Simulation summary

Task: estimate the HSE06 result for Ag₂CuPS₄ (P4̄2₁m).
Answer: calculated band-gap energy 2.30 eV

Q: What does r2SCAN give for Sr₂LaVO₃N₂ (P2₁/c)?
A: The calculated band-gap energy is 2.62 eV.

Q: What does HSE06 give for Hf₇O₁₃(TeO₃) (P1)?
A: The calculated band-gap energy is 4.82 eV.

Task: estimate the HSE06 result for RuOsTe4 (P212121).
Answer: calculated band-gap energy 1.16 eV

Task: estimate the HSE06 result for BaLaHfTaO₄N₂ (Cmc2₁).
Answer: calculated band-gap energy 2.87 eV

Q: What does HSE06 give for ordered Mg₀.₅Zn₀.₅O (P4/mmm)?
A: The calculated band-gap energy is 3.51 eV.
In experiments on Mg0.5Zn0.5O (alloy), the band gap is 4.5 eV (film).

Task: estimate the HSE06 result for BeAl₄B₂O₁₀ (Pc).
Answer: calculated band-gap energy 8.13 eV

Q: What does HSE06 give for Mn2TiO5 (Cmc21)?
A: The calculated band-gap energy is 2.22 eV.

Task: estimate the HSE06 result for CaSc₄Al₆O₁₆ (C2/m).
Answer: calculated band-gap energy 6.01 eV

Task: estimate the HSE06 result for In2Ga3AlAs6 (Pmn21).
Answer: calculated band-gap energy 1.21 eV

Q: What does HSE06 give for GaAlSbAs (I2₁2₁2₁)?
A: The calculated band-gap energy is 1.40 eV.

Task: estimate the r²SCAN+rVV10 result for LiYS2 (R-3m).
Answer: calculated band-gap energy 2.28 eV

Task: estimate the r2SCAN result for K4Nb9O16 (Fmm2).
Answer: calculated band-gap energy 0.00 eV

Q: What does HSE06 give for kesterite Cu₂ZnSiSe₄?
A: The calculated band-gap energy is 1.96 eV.
Experiment gives Cu2ZnSiSe4 (orthorhombic, wurtzite-derived, Pmn21) a band gap of 2.2 eV.

Task: estimate the r2SCAN result for LaRu₂P₂ (P2₁/m).
Answer: calculated band-gap energy 0.00 eV
In experiments on LaRu2P2 (phase not stated), the band gap is 0 eV (a metal, no gap).

Q: What does evGW0 give for KAlSiTeSe₃ (P1)?
A: The calculated band-gap energy is 3.92 eV.

Q: What does r²SCAN+rVV10 give for Li₃NdOTeSe (P4/nmm) (remark: 4f levels left out)?
A: The calculated band-gap energy is 2.33 eV.

Q: What does HSE06 give for HoInTe₂ (R3̄m) (remark: 4f levels left out)?
A: The calculated band-gap energy is 0.19 eV.

Q: What does HSE06 give for Cs₂S₈O₂₅ (P1)?
A: The calculated band-gap energy is 6.48 eV.

Q: What does HSE06 give for LaLu₃Cr₆O₂₄ (C2)?
A: The calculated band-gap energy is 3.35 eV.

Task: estimate the evGW0 result for Hg₄Zn₃BeSe₈ (P4̄).
Answer: calculated band-gap energy 1.42 eV

Task: estimate the r²SCAN+rVV10 result for YAuTe₂ (Cm).
Answer: calculated band-gap energy 0.31 eV

Q: What does HSEsol give for LiCu₁₅Zn₈Sn₈OTe₇Se₂₄ (P1)?
A: The calculated band-gap energy is 0.63 eV.

Q: What does HSE06 give for ReTeS (F4̄3m)?
A: The calculated band-gap energy is 0.60 eV.

Q: What does DD-r²SCANH with spin-orbit coupling give for LiMg₂Al₂PTe₄ (P2₁)?
A: The calculated band-gap energy is 3.41 eV.

Task: estimate the G0W0 with spin-orbit coupling result for Na2BiSbSe4 (P2/m).
Answer: calculated band-gap energy 1.25 eV

Task: estimate the an optimally tuned hybrid with spin-orbit coupling result for Al₃₂AsP₃₁ (Pm).
Answer: calculated band-gap energy 2.22 eV

Q: What does GW (G0W0 from r²SCAN) give for pyrochlore Y2Hf2O7 (Fd-3m)?
A: The calculated band-gap energy is 5.40 eV.

Task: estimate the HSE06 result for BaCN₂ (Pa3̄).
Answer: calculated band-gap energy 5.15 eV

Task: estimate the HSE06 result for Rb3SiH3S2 (I4cm).
Answer: calculated band-gap energy 4.09 eV

Q: What does HSE06 give for SiS2 (P21/c)?
A: The calculated band-gap energy is 4.46 eV.

Q: What does HSE06 give for Rb₃Zr₂I₇ (P1̄)?
A: The calculated band-gap energy is 0.90 eV.